Within r2SCAN+SOC, ordered NaBa0.75Sr0.25As (space group P-43m, No. 215) is found to have a formation energy per atom of -1.03 eV atom⁻¹.

Eu4Pt (space group P2/m, No. 10) was studied in hybrid DFT (HSE06), where its formation energy per atom equals -0.48 eV atom⁻¹.